r2SCAN+rVV10 run on amorphous SiO2 film surface with an areal OH density of 4.1/nm², reaction O-H* + MoO2Cl2 → O-MoO2Cl* + HCl at a full inhibitor layer of butylphosphonic acid (bound by BuPO3H2 + OH* → PC4H10O3* + H2O; 3.4 per nm²), lateral cell area: 1.45 nm² (remark: not checked against measurements; an unconfirmed saddle; one patch of a glass that a learned potential made; the slab has a lower form) finished: TS energy relative to separated reactants = 1.23 eV, E_a from the adsorbed state = 2.10 eV
PW6B95-D3(BJ)//ωB97X-D3(BJ) (ωB97X-V for some structures) run on gas-phase reaction Ru(C6H6) + Si(OH)(NH2)3 → RuH(OSi(NH2)3)(C6H6), second reactant: a molecular model of a silanol on nitride; surface modeled: silicon nitride (remark: not checked against measurements) finished: heat of reaction ΔH at 298 K = -146.8 kJ/mol
ωB97M-V//ωB97X-D3(BJ) run on gas-phase dissociative ionization e⁻ + SnHEt → SnEt + H⁺ + 2 e⁻ (remark: not checked against measurements) finished: E_th (thermochemical, 0 K) = 16.06 eV
transition-state theory on r2SCAN+rVV10 run on clean TiN(100) surface, reaction [C4H9S]* + Mo(C6H6)2 → [C4H9S]Mo(C6H6)* + C6H6 at a full inhibitor layer of butanethiol (bound by BuSH → C4H9S* + ½ H2; 5.6 per nm²), less one molecule per cell,, 1.78 nm² slab cell, gas phase at 10 Pa (remark: not checked against measurements; from a constrained structure, not a true saddle; the reference layer relaxed to a lower form; with estimated vibrations) finished: log10 of the attempt frequency for reaction from the adsorbed state in s⁻¹ at 250 °C = 12.2, log10(k/s⁻¹) from the adsorbed state at 250 °C = -20.5
PBEsol on r2SCAN+rVV10 geometries run on perovskite SrTiO3 with 1 Sr for Ti and 1 O vacancy in 8 formula units, lowest arrangement found, stress-free, space group P1, pseudocubic axes a ≤ b ≤ c (remark: not checked against measurements) finished: average a-axis dynamical effective charge of strontium = 2.58 e, average Born effective charge of Sr along the b axis = 2.58 e, ⟨Z*_cc⟩ of Sr = 2.65 e, average a-axis dynamical effective charge of titanium = 5.92 e, average Born effective charge of Ti along the b axis = 5.94 e, ⟨Z*_cc⟩ of Ti = 5.61 e
r²SCAN run on OsAl [Pm-3m] finished: average Bader atomic charge, Os = -2.20 e, average Bader atomic charge, Al = 2.20 e
rev-vdW-DF2 run on decomposition of surface-bound CF2 to surface-bound CF and fluorine adatom on Co(0001) finished: breaking C-F bond distance at the TS = 1.79 angstrom, absolute value of the transition-state imaginary frequency, frozen slab = 321 cm⁻¹, q_ads(TS), net Bader charge = -0.74 e, zero-point energy contribution to the forward activation barrier = -0.03 eV
transition-state theory on optB88-vdW//r2SCAN+rVV10 (no better than guessing on published processes) run on clean TiN(100) versus amorphous SiO2 with a surface OH density of 4.1 per nm², initial uptake of (benzene)(1,3-cyclohexadiene)ruthenium after the inhibitor aniline (100 Pa; a full layer wherever it stays), p_precursor = 10 Pa (remark: r2SCAN+rVV10 missed its lab check on sticking probabilities; first steps on ideal surfaces, not a film's selectivity; one patch of a glass that a learned potential made; the limits are for a further step that takes 1 s or no time; the slab has a lower form; this approach missed its lab check on selectivity; uptake on SiO2 may be too low; uptake on TiN(100) may be too low) finished: lower end of the estimated range of log10 of the TiN(100) versus SiO2 uptake-rate ratio at 150 °C = -63.0, lower end of the estimated range of log10 of the TiN(100) versus SiO2 uptake-rate ratio at 250 °C = -51.3, lower end of the estimated range of log10 of the TiN(100) versus SiO2 uptake-rate ratio at 350 °C = -43.1, upper limit of log10 of the uptake rate on TiN(100) over that on SiO2 at 150 °C = -62.0, upper limit of log10 of the uptake rate on TiN(100) over that on SiO2 at 250 °C = -47.4, upper limit of log10 of the uptake rate on TiN(100) over that on SiO2 at 350 °C = -37.5